Simulation summary

Crystal  Space group  Case  Functional  Remark  Magnetic moment [μB/atom]
hexagonal CeBr3  #176  (10-10) surface, 13.8 Å film  GGA-PBEsol  -  0.25
Au5Co  -  slab cut parallel to the (101) plane, about 11 Å thick ({331} on the underlying cubic axes), with Ni for the outermost Au  HSE12  -  0.54
monoclinic Sn2VS5Se  #8  -  rVV10  doubtful: the smearing may have much effect on the result  0.11
double perovskite MoNiBa2O6  -  -  LDA  -  0.20